Benchmark for MoO3 (Pnma)

Formation energy. Calculations give -1.853 eV/atom with HSE06 hybrid DFT and -2.067 eV/atom with r2SCAN meta-GGA. In the lab it is -757.38 kJ/mol, or -1.9624 eV/atom (formation enthalpy), -180 kcal/mol, or -1.95 eV/atom (formation enthalpy), -180.3 kcal/mol, or -1.955 eV/atom (formation enthalpy, orthorhombic MoO3 type, 298 K) and -745 kJ/mol, or -1.93 eV/atom (formation enthalpy, orthorhombic, 298 K).

Cohesive energy. Calculations give 5.61 eV/atom with r2SCAN meta-GGA. Experiment gives 5.5367 eV per atom (rhombic, 0 K).

Density. Calculations give 4.33 g/cm³ with r2SCAN meta-GGA and 4.09 g/cm³ with HSE06 hybrid DFT. Experiment gives 4.692 g/cm³ (orthorhombic), 4.69 g/cm³ (orthorhombic), 4.7 g/cm³ (given as relative density) and 4.72 g/cm³ (molybdite).